Computed values

1. B2InTi2 (#187): r²SCAN E_f -0.8 eV/atom
2. AsPb4Se3 (#166): anisotropic Eliashberg theory in r2SCAN r2SCAN superconducting critical temperature from the anisotropic Eliashberg equations 5.2 K
3. Ga26N25Na8 (#156): r²SCAN decomposition energy (negative if stable) 46 meV atom⁻¹, total DOS at the Fermi energy 0.09 per eV per atom
4. Hf3N2S (#194): r2SCAN+rVV10 solar absorptance of a flat surface 33 %, plasmonic quality factor −ε1/ε2 at 633 nm 0.25, spectral reflectance at 633 nm 66 %, daylight transmittance at a film thickness of 10 nm 15 %, reflectivity difference ΔR between polarisations at λ = 633 nm 12 points
5. Li2O2Zn (#164): r²SCAN magnetization M 0.0 μB per atom
6. CsMoNbO6 (#46): r2SCAN with independent particles and HSE06's gap ion-clamped dielectric constant within the independent-particle approximation (IPA) 4.59, Abbe's number 18.0, difference in optical absorption threshold between polarizations 0.14 eV, α(589 nm) 0.00 per μm
7. Be3Rh (#223): r²SCAN magnetization M 0.0 μB per atom
8. Be4O7W (#216): r²SCAN average volume per atom 9 Å^3/atom
9. Ge2Os2Sr (#139): r²SCAN average volume per atom 19 Å^3/atom
10. CaLu2S4 (C2/m): HSE06 calculated minimum direct energy gap 3.22 eV
11. ZnAl2S4 (I-42m): PBEsol, fully quasi-harmonic fully quasi-harmonic average linear thermal expansivity at 300 K using the PBEsol functional 7.0 ppm/K
12. Hf5SbTe4 (Amm2): LDA magnetization M 0.0 μB per atom
13. KTe2Y (#166): r2SCAN, of the electrons alone, at long wavelengths optical birefringence 0.379, refractive index (RI) 2.429
14. C2Mo3 (#71): r2SCAN+rVV10 magnetization M 0.0 μB per atom
15. Si3Th2Zn (#187): GGA-PBEsol ξ0 (clean limit) 4043 nm, product λ⟨ω²⟩ of EPC constant and mean square phonon frequency 228 meV², London penetration depth λL in the clean limit 50 nm, electron-phonon-coupling-weighted log-average phonon energy 18.2 meV
16. O10Si3SrY2 (#123): r²SCAN density ρ 5.02 g/cm³, decomposition energy (negative if stable) 244 meV atom⁻¹, E_coh 6.47 eV/atom